{"compound": "amorphous In-Ga oxide (In:Ga = 2:1)", "system": "O atom (bonded to 2 In and 1 Ga; 3.52 Å from the defect) at an O vacancy holding one H (charge +1; as H on metal; the missing O was bonded to 3 In and 1 Ga; nearest metals In at 2.2 Å, In at 2.2 Å, In at 2.2 Å, Ga at 2.3 Å and Ga at 4.0 Å)", "method": "LAK on r2SCAN geometries", "remark": "such values missed their lab check; a learned potential made the glass", "¹⁷O C_Q [MHz]": 4.80}
{"compound": "tetragonal germanium(IV) oxide", "system": "osmium incorporated on the germanium sublattice, charge +1, spin 3/2, about D2h symmetry", "method": "DD-PBE0 on HSE06 geometries", "remark": "the ground state is unsure", "total net spin on germanium atoms [electrons]": 0.06, "total net spin on oxygen atoms [electrons]": 0.88, "total net spin on osmium atoms [electrons]": 2.06}
{"compound": "amorphous Ta30Si45C25", "system": "melt-quenched", "method": "r2SCAN on PBEsol geometries", "remark": "some light atoms bonded to each other; not fully relaxed; a learned potential made the glass", "approximate Ta contribution to the projected density of states at the Fermi level [%]": 73, "approximate Si contribution to the projected density of states at the Fermi level [%]": 17, "approximate C contribution to the projected density of states at the Fermi level [%]": 10}
{"compound": "reaction MoO2(acac)2(g) + 3/4 Al(CH3)3(g) → Mo(s) + 3/4 Al(acac)(CH3)2(g) + 1/2 CH2CCHCCH(g) + 9/2 HCHO(g)", "system": "acac: acetylacetonate", "method": "optB88-vdW//rev-vdW-DF2", "remark": "this method missed its lab check, putting depositions too far uphill", "reaction energy from total electronic energies [eV]": 7.03, "Gibbs free energy of reaction at 200 °C and 1 bar partial pressure of each gas [eV]": 3.54, "Gibbs free energy of reaction at 300 °C and 1 bar partial pressure of each gas [eV]": 2.91, "Gibbs free energy of reaction at 400 °C and 1 bar partial pressure of each gas [eV]": 2.28}
{"compound": "Ruddlesden-Popper Sr4Ti3O10 with 4 Ba for Sr in 2 formula units", "system": "lowest arrangement found, stress-free, space group Fmm2", "method": "r2SCAN+rVV10", "remark": "not checked against measurements", "ECN of Ba": 12.0, "max. Ba displacement from ideal site [angstrom]": 0.05, "mean bond distance around Ti [angstrom]": 1.972, "shortest bond distance involving titanium [angstrom]": 1.901, "ECN of Ti": 5.8, "max. Ti displacement from ideal site [angstrom]": 0.14}
{"compound": "amorphous oxide of In and Ga in the atomic ratio 1:5", "system": "In atom (with a share of the trapped electrons; neighbours O at 2.19, 2.22, 2.32 and 2.33 Å; nearest metal Ga at 2.78 Å; 2.63 Å from the defect) at interstitial H (charge -1; as a hydroxyl; nearest metals Ga at 2.4 Å, In at 2.6 Å, Ga at 2.7 Å, Ga at 2.9 Å and Ga at 2.9 Å)", "method": "r2SCAN meta-GGA", "remark": "not checked against measurements; a learned potential made the glass; metals trap two of the electrons, and in HSE06 such forms are almost never as stable as charge +1; without the cell's charged background, about 0.2 eV higher per unit of positive charge; with the core hole its sign may differ", "In 1s XPS binding energy shift (initial-state approximation) referenced to the mean of all In sites in the defect-free film [eV]": 0.06, "initial-state indium 1s core-electron binding energy minus that of the same atom without the defect [eV]": -0.17}
{"compound": "gallium mononitride", "system": "interstitial beryllium paired with boron incorporated on the gallium sublattice, q = +2", "method": "r2SCAN meta-GGA", "remark": "such values missed their lab check", "initial-state E_B(defective) − E_B(pristine) for N 1s, averaged over 2 atoms 1.4 Å from the defect center [eV]": 1.62, "ΔE_B(N 1s) w.r.t. perfect bulk (initial-state approx., 1 atom, 2.0 Å from defect center) [eV]": 0.30, "ΔE_B(N 1s) w.r.t. perfect bulk (initial-state approx., 1 atom, 2.2 Å from defect center) [eV]": 1.13, "ΔE_B(N 1s) w.r.t. perfect bulk (initial-state approx., 1 atom, 2.6 Å from defect center) [eV]": 1.38, "ΔE_B(N 1s) w.r.t. perfect bulk (initial-state approx., 1 atom, 3.9 Å from defect center) [eV]": 0.65}
{"compound": "bare (0001) face of beta-Si3N4", "system": "intact adsorbed W(NtBu)2(NMe2)2, adsorbate coverage of 0.67 per nm²", "method": "r2SCAN on r2SCAN+rVV10 geometries", "remark": "the surface is metastable, as it has a lower form; partly dissociated, with a bond stretched by over 18%", "adsorption-induced vacuum level shift ΔE_vac (relative to the surface without adsorbate) [eV]": -1.70}
{"compound": "one Sr atom on free-standing monolayer 1H-TaS2 with one Ta vacancy", "method": "r2SCAN+rVV10 on rev-vdW-DF2 geometries", "remark": "this method missed its lab check; noisy, as this method makes the sheet falsely magnetic", "E_TS for penetration vs. adatom on the pristine sheet [eV]": -0.01}
{"compound": "titanium disilicide", "space_group": "#70", "system": "randomly placed Co atoms on Ti sites, concentration 9% on the titanium sublattice, 2.9 per 100 sites overall", "method": "DFT (PBEsol)", "typical Co–Co nearest-neighbor distance [angstrom]": 4.35, "typical separation of Co from its nearest Ti neighbour [angstrom]": 3.13, "typical separation of Co from its nearest Si neighbour [angstrom]": 2.42, "typical Ti–Ti nearest-neighbor distance [angstrom]": 3.14, "typical separation of Ti from its nearest Si neighbour [angstrom]": 2.52, "typical Si–Si nearest-neighbor distance [angstrom]": 2.50}
{"compound": "the reaction Si3H8* → SiH3SiH2* + SiH3* on Si-terminated tetragonal MoSi2(112) precovered with 8.1 Cl per nm²", "system": "1.24 nm² cell", "method": "harmonic transition-state theory on optB88-vdW//rev-vdW-DF2", "remark": "the same calculation in rev-vdW-DF2 missed its lab check on clean surfaces' barriers; the surface itself rearranges; the layer has a lower arrangement that the search missed; the layer rearranges into a higher form than its reference, and a lower one may exist; may include a further rebuilding of the surface; DFT didn't follow the whole path", "base-10 logarithm of the forward reaction rate constant in s⁻¹ at 200 °C": -21.3, "base-10 logarithm of the forward reaction rate constant in s⁻¹ at 300 °C": -15.6, "base-10 logarithm of the forward reaction rate constant in s⁻¹ at 400 °C": -11.5}
{"compound": "surface-fluorinated α-Al2O3(0001), 10.2 F nm⁻²", "system": "reaction Al(OCH3)* + 2 F* → Al vacancy + AlF2(OCH3)(g) at a top Al atom (originally bonded to 3 F and 3 O), 1.37 nm² cell of a rebuilt version of the surface", "method": "HSE06-D3(BJ)//r2SCAN+rVV10", "remark": "not checked against measurements; the surface has many rebuilt forms, and lower ones may exist", "etch product desorption energy [eV]": 5.60}
{"compound": "Nb_2/θ-TaN(0001) with 1 ML NH occupying the next N sites", "system": "lowest total energy among the structures sampled, no cluster-surface reaction", "method": "DFT (PBEsol)", "remark": "the same calculation in r2SCAN+rVV10 missed its lab check; rests on an intact structure that is metastable against reacting with the surface; an idealized termination", "average adatom–adatom binding energy per atom of the cluster, isolated-adatom reference (positive = attractive) [eV]": -0.21, "energy required to detach a single atom from the cluster onto the bare surface as an isolated adatom [eV]": -0.43, "energy per atom relative to the bulk metal [eV]": 2.02}
{"compound": "gas-phase protolysis Ru(Me-amd)2(CO)2 + HCl → Ru(Me-amd)Cl(CO)2 + HMe-amd", "system": "HMe-amd: N,N'-dimethylacetamidine, Me-amd: N,N'-dimethylacetamidinate", "method": "ωB97M-V//ωB97X-D3(BJ) (ωB97X-V for some structures)", "remark": "this method missed its lab check on transition metals' reaction enthalpies", "ΔH_rxn at 298 K [kJ/mol]": 28.3, "molar Gibbs energy change on reaction at 100 °C and a pressure of 1 bar [kJ/mol]": 6.8, "molar Gibbs energy change on reaction at 200 °C and a pressure of 1 bar [kJ/mol]": -0.4, "molar Gibbs energy change on reaction at 300 °C and a pressure of 1 bar [kJ/mol]": -7.7, "molar Gibbs energy change on reaction at 400 °C and a pressure of 1 bar [kJ/mol]": -15.2}
{"compound": "amorphous In-Zn oxide (In:Zn = 2:1)", "system": "Zn atom (bonded to 5 O at 2.02 to 2.24 Å), defect-free, quenched sample 8", "method": "LAK on r2SCAN geometries", "remark": "such values missed their lab check; a learned potential made the glass", "⁶⁷Zn quadrupole coupling constant (C_Q) [MHz]": -14.8}
{"compound": "a-InGaZnO4 cooled at a rate of 3 × 10¹² K/s", "system": "In atom (with a share of the trapped electrons; neighbours O at 2.18, 2.21 and 2.24 Å; nearest metal Ga at 2.66 Å; 1.88 Å from the defect) at an O vacancy holding one H (charge -1; as H on metal; the missing O was bonded to 1 In, 1 Ga and 1 Zn; nearest metals Ga at 1.6 Å, In at 1.9 Å, Zn at 1.9 Å, Ga at 3.2 Å and In at 3.5 Å)", "method": "LAK ΔSCF on r2SCAN geometries", "remark": "not checked against measurements; a learned potential made the glass; metals trap two of the electrons, and in HSE06 such forms are almost never as stable as charge +1; includes a lasting rearrangement of the glass; without the cell's charged background, about 0.2 eV higher per unit of positive charge", "In 3d core-level binding energy shift relative to the In average in the defect-free film [eV]": -0.20}
{"compound": "dissociation of Si2H6* into SiH3SiH2* and H* on the Si-terminated (112) surface of tetragonal WSi2 precovered with 9.6 Si/nm²", "system": "periodic surface cell of 1.24 square nanometres", "method": "rev-vdW-DF2", "remark": "this method missed its lab check on clean surfaces' barriers; the surface itself rearranges", "activation energy (E_a) relative to the adsorbed reactant state [eV]": 0.27, "reverse activation barrier from the separately adsorbed products [eV]": 1.03, "energy of the activated complex relative to the reactant in the gas phase [eV]": -0.40, "change in apparent activation energy relative to the clean surface, both measured from the gas phase [eV]": -0.29}
{"compound": "Mo3Si", "space_group": "Pm-3n", "system": "dissolved Ta, rich limits set by the pure elements or spontaneous vacancies, ignoring other compounds", "method": "r2SCAN meta-GGA", "remark": "not checked against measurements", "activation energy for interstitial diffusion at equilibrium under Mo-rich conditions, referenced to the most stable site [eV]": 9.66, "activation energy for interstitial diffusion at equilibrium under Si-rich conditions, referenced to the most stable site [eV]": 10.10}
{"compound": "tetragonal (P42/nmc) HfO2 with Gd on 12.5% of the cation sites and F on 6.25% of the anion sites", "system": "stress-free, one quasi-random Hf28Gd4O60F4 cell", "method": "DFT (PBEsol)", "remark": "the same calculation in r2SCAN+rVV10 missed its lab check; the tetragonal cell is distorted, and is tetragonal only on average", "orientationally averaged static dielectric constant, clamped cell": 39.3, "smallest principal value of ε_r^S (static)": 22.2, "intermediate principal static κ at fixed strain": 36.5, "largest principal static dielectric constant at fixed strain": 59.2}
{"compound": "gaseous SnCl4(OMe2)", "system": "name: tetrachloro(dimethyl ether)tin", "method": "G0W0@ωB97X-D3(BJ)//ωB97X-D3(BJ)", "remark": "not checked against measurements", "binding energy of occupied level 2 counted down from the HOMO, degenerate levels counted once [eV]": 11.6, "binding energy of occupied level 3 counted down from the HOMO, degenerate levels counted once [eV]": 11.8, "binding energy of occupied level 4 counted down from the HOMO, degenerate levels counted once [eV]": 12.1, "binding energy of occupied level 5 counted down from the HOMO, degenerate levels counted once [eV]": 12.3, "binding energy of occupied level 6 counted down from the HOMO, degenerate levels counted once [eV]": 12.8, "binding energy of occupied level 7 counted down from the HOMO, degenerate levels counted once [eV]": 13.9}
{"compound": "F diffusion along the coincidence interface of Ir(111) with N-terminated TiN(111)", "system": "matched at 16:13 surface cells, rotated by 13.9°, TiN strained by 0.8% and 0.8%", "method": "r2SCAN meta-GGA", "remark": "this method missed its lab check; an idealized interface", "Q = E_f + E_m along [-101] (E_f = 0 if no defect must form) [eV]": 1.76, "Q = E_f + E_m along [1-21] (E_f = 0 if no defect must form) [eV]": 1.76, "activation energy in the easiest direction minus the bulk value [eV]": -1.18, "minimum Q_gb plus segregation energy, relative to lattice diffusion [eV]": -4.55}
{"compound": "reaction CH3CHCH2* → CH2CHCH2* + H* on Si-terminated IrSi(011) (axes b < a < c) precovered with 15.3 Si per nm²", "system": "periodic surface cell of 1.57 square nanometres", "method": "rev-vdW-DF2", "remark": "the barrier may be too high, as the path starts above the reactants' lowest state; the layer is metastable", "TS C···H distance (bond cleavage) [angstrom]": 1.43, "abs(ν_imag) at the TS, rigid slab [cm^-1]": 688, "q_ads(TS), net Bader charge [e]": -0.73, "ΔZPE‡ (forward) [eV]": -0.18}
{"compound": "divanadium nitride", "space_group": "#162", "system": "interstitial carbon, another low-lying site, C displaces N and occupies its site, adjacent to 6 V (host N off the lattice sites), 0.02 Å from the nearest ideal N site", "method": "PBEsol on rescaled r2SCAN geometries", "remark": "not checked against measurements; the lowest interstitial has a host atom off its site, which may take a high barrier to reach", "energy relative to the most stable r2SCAN site (C with 6 V and 1 N neighbors, host N displaced off the lattice sites) excluding zero-point energy [eV]": 0.20}
{"compound": "clean Pt(111) surface", "system": "F atom (bonded to Pt of the surface; one of 2 alike) of reacted XeF2 (split into Xe (on Pt) and 2 × F (on Pt)), adsorbate coverage of 0.94 per nm²", "method": "RPBE ΔSCF on r2SCAN+rVV10 geometries", "remark": "its lab check passed, but had no case like this; other products may be lower", "F 1s BE (vs. E_F, one-point calibration to experiment) [eV]": 681.50}